DFT results

CaLa2YIr (No. 123) by r²SCAN => average Bader volume per Ca atom 28.3 Å^3, average Bader volume per La atom 36.3 Å^3, average Bader volume per Y atom 36.8 Å^3, average Bader volume per Ir atom 43.4 Å^3
Sr2InRuO6 (P21/c) by r²SCAN => average Bader volume per Sr atom 15.9 Å^3, average Bader volume per In atom 11.0 Å^3, average Bader volume per Ru atom 9.7 Å^3, average Bader volume per O atom 13.0 Å^3
AgMnCl3 (No. 148) by r2SCAN+U => average Bader volume per Ag atom 20.4 Å^3, average Bader volume per Mn atom 11.4 Å^3, average Bader volume per Cl atom 27.4 Å^3
Sr2IrGe (Amm2) by r²SCAN => average Bader volume per Sr atom 21.6 Å^3, average Bader volume per Ir atom 38.1 Å^3, average Bader volume per Ge atom 31.1 Å^3